When an isolated pair of neutral Br and Pb atoms (lowest electronic state found, relative to the separate atoms) is calculated with scalar-relativistic ωB97M-V (remark: not checked against measurements), the V(r = 0.35 Å) is 9821.5 eV, the V(r = 0.4 Å) is 6790.6 eV, the V(r = 0.45 Å) is 4789.6 eV, the V(r = 0.5 Å) is 3413.6 eV, the V(r = 0.6 Å) is 1845.0 eV and the V(r = 0.7 Å) is 1078.9 eV.

When gaseous PtCl(CO) (name: carbonylchloroplatinum) is calculated with ωB97X-D3(BJ), the Hirshfeld atomic charge of Pt is 0.33 e, the Hirshfeld atomic charge of Cl is -0.34 e, the Hirshfeld (stockholder) charge of bound CO is 0.00 e, the Pt Hirshfeld spin population is 0.93, the Cl Hirshfeld spin population is 0.03 and the carbonyl ligand Hirshfeld spin population is 0.04.

We ran LAK on r2SCAN geometries on the 4H polytype of SiC (P6₃mc) with arsenic substituted for 2.78% of its carbon atoms (1.3×10²¹ dopants per cm³) (periodic array of neutral dopants, site beside 4 Si (hexagonal), at the undoped r2SCAN lattice, site symmetry 3m, no spin-orbit coupling) (remark: the same calculation in HSE06 missed its lab check; another form is close in energy, and other methods may prefer it) and found that its calculated doping-induced band gap change between the host-like band edges is -0.285 eV.

When a Cl atom (in ClMoO2; bonded to Mo) of the adsorbed product of the step N-H* + MoO2Cl2 → N-MoO2Cl* + HCl on GaN(10$\bar{1}$0) with one NH$_2$ on each surface Ga atom and one H on each surface N atom (coverage 1.01 per nm²) is calculated with HSE06 ΔSCF on r2SCAN+rVV10 geometries (remark: its lab check passed, but had no case like this; the product may have lower forms), the Cl 2p3/2 XPS peak position on a binding-energy scale zeroed at the adsorbate-free surface's vacuum level and calibrated with one measured line is 202.57 eV.

When an O atom (bonded to 1 In and 3 Zn; 3.00 Å from the defect) at interstitial H (charge -1; as H on metal; nearest metals In at 1.8 Å, Zn at 1.8 Å, Ga at 2.8 Å, In at 2.9 Å and Zn at 3.0 Å) in amorphous InGaZnO_x (In/Ga/Zn molar ratio 4/2/3) is calculated with r2SCAN meta-GGA (remark: such values missed their lab check; a learned potential made the glass; usually not the lowest form at this charge), the ¹⁷O quadrupole coupling C_Q (eQV_zz/h) is -2.16 MHz and the EFG asymmetry parameter η is 0.82.

We ran r2SCAN+rVV10 on w-GaN:Sc with Sc at 50% of cation sites ((0001) film at -3% biaxial strain, one quasi-random Ga24Sc24N48 cell) (remark: not checked against measurements) and found that its thickness coupling coefficient kt² is 6.7 %.

When the 3-layer microtwin on (111) in cubic Si in Fd$\bar{3}$m, no. 227 (both faces together) is calculated with PBEsol on r2SCAN geometries (remark: not checked against measurements), the fault energy per unit area is 15.2 mJ/m².

We ran transition-state theory on optB88-vdW//r2SCAN+rVV10 on the reaction MoOF4 → MoOF3* + F* at a full inhibitor layer of acetic acid (bound by AcOH + OH* → C2H3O2* + H2O; 3.4 per nm²) on a-SiO$_2$ with an OH site density of 4.1 sites/nm² (1.45 nm² cell, gas at 10 Pa) (remark: not checked against measurements; one patch of a glass that a learned potential made; the slab has a lower form; with estimated vibrations) and found that its log k (base 10, k in s⁻¹) for the surface reaction from the adsorbed state at 400 °C is 0.7.

When the N$_\text{O}$–V$_\text{O}$ center in α-Al$_2$O$_3$ in R$\bar{3}$c, no. 167 (in the lowest form on its migration path) is calculated with r2SCAN meta-GGA (remark: a rival form or path lies close; not checked against measurements), the algebraically smallest eigenvalue of P$_{ij}$, the elastic dipole tensor, in the +1 charge state with E$_F$ at the valence-band edge (positive if the crystal expands) is 0.7 eV, the intermediate principal component of the defect elastic dipole in charge state +1, Fermi energy at the valence-band maximum, positive for a defect that expands the host is 6.8 eV and the largest elastic dipole eigenvalue at charge +1, Fermi energy at the valence-band maximum (positive if the lattice expands) is 15.0 eV.

We ran PBEsol ΔSCF on r2SCAN geometries on an N atom (bonded to 4 Ti at 1.94 to 2.32 Å and 1 La at 2.34 Å; bonded to the added La; in the electrode's outer plane) at La on Ti's site (0.5 Å outside the electrode's outer plane) in a stack of monoclinic HfO$_2$(010) sandwiched between TiN(001) electrodes with an excess of 3.7 O atoms/nm² (remark: atoms' shifts narrowly missed their lab check; one small model of the interface) and found that its N 1s binding energy shift with respect to the same atom without the defect is -0.50 eV, its N 1s initial-state shift referenced to the same atom without the defect is -0.54 eV and its N 1s ΔBE, final-state part (with defect minus without, same atom) is 0.04 eV.

When NH$_2$ adsorbed on Mo(110) with a precoverage of 7.1 NH nm⁻² (1.12 nm² cell) is calculated with rev-vdW-DF2 (remark: this method missed its lab check on clean surfaces; the layer has a lower arrangement that the search missed; the search may have missed a lower arrangement of the layer), the formation energy w.r.t. NH$_3$(g) + H$_2$(g) is -1.02 eV and the change in adsorption energy relative to the clean surface (positive = weaker binding) is 0.22 eV.

When an O atom (neighbours Ga at 1.88 Å (which has 3 O), Ga at 1.89 Å (4 O), In at 2.16 Å (5 O); 2.55 Å from the defect) at interstitial H (charge -1; as H on metal; nearest metals Ga at 1.6 Å, In at 2.1 Å, Zn at 2.6 Å, Zn at 3.2 Å and Zn at 3.3 Å) in a-InGaZnO$_4$ model prepared by cooling at 3 K/ps is calculated with r2SCAN ΔSCF (remark: not checked against measurements; a learned potential made the glass; usually not the lowest form at this charge; includes a lasting rearrangement of the glass; without the cell's charged background, about 0.2 eV higher per unit of positive charge), the O 1s core-level binding energy shift relative to the O average in the defect-free film is 0.00 eV.

We ran optB88-vdW//rev-vdW-DF2 on Ru(PF$_3$)/RuSi(110) (CsCl-type, Ru/Si-terminated) (remark: the same calculation in rev-vdW-DF2 missed its lab check) and found that its E$_f$ (vs. Ru(s), HF(g), PH$_3$(g), H$_2$(g)) is -1.44 eV.

We ran HSE06-D3//r2SCAN+rVV10 on XeF$_2$ bound to hydroxylated bixbyite-phase Y$_2$O$_3$(111), areal density of bridging OH 3.1/nm² (coverage 0.52 per nm², intact) (remark: not checked against measurements; at best metastable, as a reacted form is lower in r2SCAN+rVV10) and found that its E$_{ad}$ (negative values indicate attraction to the surface) is -0.63 eV.

When Ru(tmm) adsorbed on Ru(0001) precovered with 11.8 O per nm² (1.02 nm² cell, tmm: trimethylenemethane) is calculated with optB88-vdW//rev-vdW-DF2 (remark: the same calculation in rev-vdW-DF2 missed its lab check on clean surfaces; it binds differently on the clean surface), the change in adsorption energy relative to the clean surface (positive = weaker binding) is 1.03 eV.

When the gas-phase ion-pair formation e⁻ + ReO2(NMe2) → ReO2⁻ + NMe2⁺ + e⁻ is calculated with r2SCAN-D4//ωB97X-D3(BJ) (remark: not checked against measurements; a ground state's spin is unsure; the ion is taken intact, though it has a lower isomer), the thermodynamic threshold energy at 0 K is 10.67 eV.

We ran harmonic transition-state theory on r2SCAN+rVV10//rev-vdW-DF2 on the reaction NiO(CH2CHCH2)* → Ni(CH2CHCH2)* + O* on Ni(111) (remark: the same calculation in rev-vdW-DF2 missed its lab check on barriers; the saddle has no imaginary mode on a rigid slab) and found that its log10(k$_1$/s⁻¹), forward step, T = 200 °C is 7.4, its log10(k$_1$/s⁻¹), forward step, T = 300 °C is 8.4, its log10(k$_1$/s⁻¹), forward step, T = 400 °C is 9.0 and its log10 of the reverse rate constant in s⁻¹ at 300 °C, per site at unit coverages is 11.6.

We ran r2SCAN-D4//ωB97X-D3(BJ) on the gas-phase dissociation InF3(NHMe2) → InF3 + HNMe2 (remark: not checked against measurements) and found that its BDE at 0 K is 1.67 eV.

When an In atom (bonded to 5 O; 3.20 Å from the defect) at interstitial H (charge -1; as H on metal; nearest metals Zn at 1.7 Å, Zn at 1.7 Å, In at 2.7 Å, In at 3.2 Å and Zn at 3.4 Å) in amorphous InGaZnO_x (In/Ga/Zn molar ratio 2/1/2) is calculated with r2SCAN meta-GGA (remark: such values missed their lab check, which had only other elements; a learned potential made the glass; usually not the lowest form at this charge), the C_Q(¹¹⁵In) is -149 MHz and the EFG asymmetry parameter η is 0.28.

When an O atom (bonded to 3 In and 1 Zn at 2.06 to 2.16 Å) in amorphous In-Zn oxide (In:Zn = 5:1) (defect-free, quenched sample 1) is calculated with r2SCAN meta-GGA (remark: such values missed their lab check; a learned potential made the glass), the ¹⁷O quadrupole coupling C_Q (eQV_zz/h) is -1.97 MHz and the EFG asymmetry parameter η is 0.73.

We ran r2SCAN meta-GGA on migration of the tantalum vacancy in hexagonal TaN in P$\bar{6}$2m, no. 189 (self-diffusion) and found that its ground-state relaxation volume is -3.7 Å^3 and its relaxation volume at the saddle point is -1.0 Å^3.

We ran DD-PBE0 on an O vacancy in amorphous In-Ga-Zn oxide (In:Ga:Zn = 2:3:1) (174-atom sample no. 6, Fermi level at the conduction band minimum, against ½O2) (remark: a learned potential made the glass; not checked against measurements; a lower path may be missing) and found that its sum of the lowest formation energy and the long-range migration barrier, charge +2 is 4.79 eV.

We ran CCSD(T)//ωB97X-D3(BJ) on the gas-phase dissociative ionization e⁻ + SeCl(SMe) → Se(SMe)⁺ + Cl + 2 e⁻ (remark: not checked against measurements; spin-contaminated) and found that its thermodynamic threshold energy at 0 K is 10.78 eV.

When the reaction Al(N(CH3)2)3* + RuCl2(CO)3* → Al(N(CH3)2)3Cl* + RuCl(CO)3* on Al-terminated RuAl(100) is calculated with harmonic transition-state theory on r2SCAN+rVV10//rev-vdW-DF2 (remark: the same calculation in rev-vdW-DF2 missed its lab check on barriers; close to its periodic image, so may depend on the cell's size; further bonds break past the saddle), the log10 of the forward rate constant in site⁻¹ s⁻¹ at 200 °C and unit coverages is -0.9, the log10 of the forward rate constant in site⁻¹ s⁻¹ at 300 °C and unit coverages is 1.3, the log10 of the forward rate constant in site⁻¹ s⁻¹ at 400 °C and unit coverages is 2.8 and the log10 of the reverse rate constant in s⁻¹ at 300 °C, per site at unit coverages is -4.8.

We ran r2SCAN meta-GGA on an O atom (neighbours Ga at 1.90 Å (which has 4 O), Zn at 1.92 Å (4 O), In at 2.12 Å (5 O), In at 2.40 Å (6 O); 2.36 Å from the defect) at interstitial H (charge 0; as H on metal; nearest metals Zn at 1.7 Å, In at 2.5 Å, Ga at 2.6 Å, In at 2.7 Å and In at 2.7 Å) in amorphous InGaZnO_x (In/Ga/Zn molar ratio 2/1/1) (remark: a learned potential made the glass; this form is never the stable one in HSE06) and found that its integrated s spin density within the atom's PAW sphere is 0.005 electrons and its p-projected spin density integrated over the atomic PAW sphere is 0.097 electrons.

When an O atom (bonded to 2 W at 2.07 to 2.54 Å and 2 Zr at 2.09 to 2.18 Å; 1.7 Å into the orthorhombic Hf0.5Zr0.5O2 from the electrode's outer plane that the polarization points towards) in a stack of W(001)/o-Hf$_{0.5}$Zr$_{0.5}$O$_2$/W(001) capacitor with an excess of 6.0 O/nm² is calculated with PBEsol ΔSCF on r2SCAN geometries (remark: atoms' shifts narrowly missed their lab check; one small model of the interface; the stack has a lower, rebuilt form; the shift's zero is unsure by a few tenths of an eV), the ΔE$_B$(O 1s) relative to the average at 3–5.5 Å from the metal in orthorhombic Hf$_{0.5}$Zr$_{0.5}$O$_2$ is 0.02 eV, the initial-state part of the O 1s shift (relative to the mean line 3 to 5.5 Å from the metal in the orthorhombic Hf0.5Zr0.5O2) is 0.57 eV and the final-state (screening) part of the O 1s shift (relative to the mean line 3 to 5.5 Å from the metal in the orthorhombic Hf0.5Zr0.5O2) is -0.55 eV.

When an O atom (bonded to 2 Ga and 1 Zn at 1.86 to 2.13 Å) in amorphous In-Ga-Zn oxide (In:Ga:Zn = 2:2:1) (defect-free, quenched sample 2) is calculated with LAK on r2SCAN geometries (remark: such values missed their lab check; a learned potential made the glass), the ¹⁷O quadrupole coupling C_Q (eQV_zz/h) is 4.40 MHz.

When a free-standing ZrO$_2$ slab (parent phase: tetragonal P42/nmc, orientation: (101), cation layers: 3) (indexed on a 3.6 × 3.6 × 5.2 Å cell, bare) is calculated with r2SCAN+rVV10 (remark: not checked against measurements), the effective coordination number (ECoN) of cation layer 1, counted from the surface (average of the two surfaces) is 6.0 and the effective coordination number (ECoN) of cation layer 2, counted from the surface (average of the two surfaces) is 7.1.

When P42/nmc-phase Hf$_{0.5}$Zr$_{0.5}$O$_2$ whose cation sites are 12.5% Y and whose O sites are 3.12% vacant, the vacancies compensating the dopant (clamped to the polar phase's (001) plane at 0% biaxial strain, in its own lowest orientation, one quasi-random Hf14Zr14Y4O62 cell) is calculated with r2SCAN meta-GGA (remark: the same calculation in r2SCAN+rVV10 missed its lab check; the tetragonal cell is distorted, and is tetragonal only on average), the average clamped static dielectric constant is 29.4, the static κ normal to the film at fixed strain, in-plane fourfold axis is 32.4, the smallest principal component of the clamped static dielectric tensor is 23.5, the middle principal static relative permittivity at fixed strain is 30.8 and the largest eigenvalue of the static dielectric tensor at fixed strain is 34.0.

We ran ωB97X-D3(BJ) on the gas-phase insertion CuI + SiH2 → Cu(SiH2I) and found that its Cu Hirshfeld charge (product) is 0.26 e and its Si Hirshfeld charge (product) is 0.03 e.

When AlHBr adsorbed on the (110) facet of Al$_3$Ta with Al as the terminating layer is calculated with optB88-vdW//rev-vdW-DF2 (remark: the same calculation in rev-vdW-DF2 missed its lab check), the E$_{form}$ (ref. Al(s), HBr(g)) is -1.83 eV.

We ran HSE06 on r2SCAN geometries on an O atom (bonded to 1 In, 1 Ga and 1 Zn at 1.81 to 2.19 Å) in amorphous InGaZnO_x (In/Ga/Zn molar ratio 5/1/6) (defect-free, quenched sample 1) (remark: such values missed their lab check; a learned potential made the glass) and found that its ¹⁷O quadrupole coupling C_Q (eQV_zz/h) is 5.23 MHz.